Ba3Ag4Ga4 (Immm) by r2SCAN -> absorptive part of the interband relative permittivity at 3 eV 3.9, absorptive part of the interband relative permittivity at 5 eV 4.2
Mg4MnNb3N8 (R-3m) by r2SCAN -> absorptive part of the interband relative permittivity at 3 eV 6.7, absorptive part of the interband relative permittivity at 5 eV 4.5
rock-salt CdTe (Fm-3m) by r2SCAN+rVV10 -> absorptive part of the interband relative permittivity at 0.5 eV 0.09, absorptive part of the interband relative permittivity at 0.75 eV 0.04, absorptive part of the interband relative permittivity at 1 eV 0.02, absorptive part of the interband relative permittivity at 1.25 eV 0.01, absorptive part of the interband relative permittivity at 1.5 eV 0.04, absorptive part of the interband relative permittivity at 2 eV 3.5
Ni2RuPt (P4/mmm) by r2SCAN -> absorptive part of the interband relative permittivity at 3 eV 14, absorptive part of the interband relative permittivity at 5 eV 4.3